Computed values

LaYBi (P4/nmm), (100) surface, 4.6 Å film by DFT (LDA) (remark: doubtful: it includes the strain energy of another functional's geometry) → surface energy 1.1 J/m2
Ta2Nb(10-10) (P-3m1), film thickness 12.0 Å by LDA (VWN) (remark: doubtful: it includes the strain energy of another functional's geometry) → surface energy 3.0 J/m2
Fe3Pt4Ni2(001) (C2/m), film thickness 7.6 Å by DFT (r2SCAN) → surface energy 2.1 J/m2
Fe2CoPtNi2(110) (P4mm), film thickness 7.3 Å by HISS (remark: doubtful: it includes the strain energy of another functional's geometry) → surface energy 1.4 J/m2
Sc2ZrAl5(100) (I4/mmm), film thickness 4.1 Å by DFT (r2SCAN) → surface energy 1.5 J/m2
Ga5AlN3Sb3(010) (Cm), film thickness 5.6 Å by hybrid DFT (HSE06) → surface energy 0.5 J/m2
La3RuSn (P21/m), (010) surface, 3.6 Å film by DFT (r2SCAN) (remark: doubtful: it includes the strain energy of another functional's geometry) → surface energy 0.9 J/m2
Sc2HfPd3Ge3 (Amm2), (110) surface, 5.5 Å film by DFT-PBEsol → surface energy 2.0 J/m2
Hf4Zr2CN5(010) (C2/m), film thickness 14.5 Å by hybrid DFT (HSE06) (remark: doubtful: it includes the strain energy of another functional's geometry) → surface energy 2.9 J/m2
TiRh5(100) (Cmmm), film thickness 7.6 Å by DFT (LDA) (remark: doubtful: it includes the strain energy of another functional's geometry) → surface energy 3.1 J/m2
CsMgBi (P4/nmm), (100) surface, 10.0 Å film by TM (remark: doubtful: it includes the strain energy of another functional's geometry) → surface energy 0.4 J/m2
Ag2GeO3 (Cmc21), (100) surface, 4.8 Å film by DFT (r2SCAN) → surface energy 0.4 J/m2
Zr3Nb2N5(100) (C2/m), film thickness 9.2 Å by r2SCAN+D3(BJ)-ATM+SOC (remark: doubtful: it includes the strain energy of another functional's geometry) → surface energy 2.8 J/m2
Mo3N2(10-11) (R-3m), film thickness 7.3 Å by mBEEF (remark: doubtful: it includes the strain energy of another functional's geometry) → surface energy 2.5 J/m2
Ga2SSeTe (Cc), (010) surface, 13.7 Å film by DFT (r2SCAN) → surface energy 0.6 J/m2
PuOCl (plutonium oxide chloride) (P4/nmm), (100) surface, film thickness 9.8 Å by DFT (r2SCAN) (remark: doubtful: it includes the strain energy of another functional's geometry) → surface energy 0.8 J/m2
ordered Cd0.2Zn0.8Se0.4Te0.6(010) (Cm), film thickness 4.2 Å by PET-OMAD-S (machine-learned potential) → surface energy 0.3 J/m2
Mg3Zn2In(110) (P4/mmm), film thickness 6.9 Å by LDA (VWN) (remark: doubtful: it includes the strain energy of another functional's geometry) → surface energy 0.8 J/m2
Nb5Te(010) (Cmmm), film thickness 6.9 Å by PET-OMat-S (machine-learned potential) → surface energy 2.6 J/m2
Hf5CN4(100) (C2/m), film thickness 13.9 Å by r2SCAN+SOC (remark: doubtful: it includes the strain energy of another functional's geometry) → surface energy 2.6 J/m2
Ta2AlO6 (P42/mnm), (001) surface, 13.4 Å film by optB88-vdW (remark: doubtful: it includes the strain energy of another functional's geometry) → surface energy 2.1 J/m2
CaLaNi4Ge2(11-20) (P-6m2), film thickness 8.1 Å by DFT (r2SCAN) → surface energy 1.4 J/m2
K2Ag2GeSe4(010) (Fddd), film thickness 10.2 Å by DFT (r2SCAN) → surface energy 0.3 J/m2
ordered In0.2Al0.8P0.6Sb0.4(11-20) (R3m), film thickness 8.2 Å by DFT (r2SCAN) → surface energy 0.6 J/m2
L12 TiIr3 (Pm-3m), (111) surface, 6.6 Å film by optB88-vdW → surface energy 2.8 J/m2
MgZn2S2Se(010) (Imm2), film thickness 11.8 Å by HSEsol (remark: doubtful: it includes the strain energy of another functional's geometry) → surface energy 0.5 J/m2
CaCu9Cd2(100) (P4/mbm), film thickness 8.3 Å by DFT (r2SCAN) → surface energy 1.4 J/m2
MgHf2C(11-20) (R3m), film thickness 6.5 Å by PET-MAD-S 1.6 (machine-learned potential) → surface energy 2.1 J/m2
Ta4GaB(101) (P4/mcc), film thickness 9.6 Å by DFT (r2SCAN) → surface energy 3.1 J/m2
Ca4AgCuN2(110) (Amm2), film thickness 4.3 Å by r2SCAN+SOC (remark: doubtful: it includes the strain energy of another functional's geometry) → surface energy 1.3 J/m2
Y3Pd2Al(110) (P4/mmm), film thickness 4.9 Å by MS-B86bl (remark: doubtful: it includes the strain energy of another functional's geometry) → surface energy 1.0 J/m2
Pt8PdAl2(001) (C2/m), film thickness 17.8 Å by PET-OMat-S (machine-learned potential) → surface energy 1.8 J/m2